DFT (r2SCAN) run on MnCoB (Fmmm, no. 69) finished: maximum atomic magnetic moment μ_max = 2.86 Bohr magnetons, μ_0M = 0.80 T, modulus of the electron spin polarization P(E_F) = 52 %, min(E_non-FM) − E_FM = -25 meV per magnetic atom
DFT (r2SCAN) run on ZnGa2S4 (P-42m) finished: lattice contribution to the thermal conductivity at room temperature, maximized over direction (Boltzmann equation, r2SCAN functional) = 16.68 W/(m·K)
DFT-PBEsol run on La4PdCu3 (Pmm2, no. 25) finished: net magnetic moment μ = 0.00 μ_B/atom
DFT-PBEsol run on LaAu3In4 (P4/mmm), (111) surface finished: surface energy γ = 0.83 J/m2
DFT (r2SCAN) run on Ga2AlAsSe3 (P1) finished: ρ = 4.69 g/cm³, ΔE vs. competing phases = 50 meV per atom, E_coh per atom = 3.51 eV atom⁻¹
DFT (r2SCAN) run on (3 3 1) ordered Mg0.25Zn0.75Te surface (P-43m, no. 215) finished: surface energy γ = 0.43 J/m2
linear response in r2SCAN run on TiAlGe (I41/amd) finished: electron-phonon mass enhancement parameter λ = 0.27
DFT (r2SCAN) run on TmMg3Au2 (P-62m), (10-12) surface finished: work function = 3.28 eV